Compound & Symmetry & System & Method & Remark & Result \\
\hline
ScPdCuZn & No. 216 & - & MACE-MPA-0 (machine-learned potential) & - & volume per atom 16 Å3/atom \\
MgSc$_{2}$In & No. 225 & - & LDA & - & E$_{f}$ -0.4 eV/atom \\
ZrTi$_{2}$Se$_{6}$ & No. 164 & [1$\bar{1}$00] axis strained uniaxially by -3.6% & r2SCAN+D3(BJ) & - & frequency of the lowest Γ-point optical mode (negative values denote imaginary frequencies) 23.56 cm-1 \\
Rb$_{2}$HgBi & No. 63 & - & MACE-MPA-0 (machine-learned potential) & doubtful: it relaxed to a cell whose proportions differ from the given one's by over 8% & volume per atom 44 Å3/atom \\
WNiGa & P-62m & - & PBEsol & - & E$_{f}$ 0.1 eV/atom \\
RhCuGa$_{2}$ & No. 119 & - & PBEsol & - & volume per atom 13 Å3/atom \\
GaAl$_{5}$P$_{5}$As & No. 8 & - & DD-r2SCANH & - & calculated min. direct gap 2.829 eV \\
InAl2Ga3N6 & P1 & - & PET-OMAD-S (machine-learned potential) & - & incompressibility 176 GPa \\
Y2ZrScP2 & Immm & -1.6% biaxial strain in the (001) plane & r²SCAN & - & volume per atom 20 Å3/atom \\
Ti3S2Se4 & P3m1 & -1% biaxial strain in the (0001) plane & BEEF-vdW & - & volume per atom 23 Å3/atom \\
Y$_{3}$Zn$_{2}$CdIn$_{6}$ & No. 12 & [010] axis strained uniaxially by +2% & PBEsol & - & volume per atom 22 Å3/atom \\
FeCo$_{2}$Pd & No. 99 & - & r²SCAN & doubtful: it relaxed to a cell whose proportions differ from the given one's by over 8% & incompressibility 191 GPa \\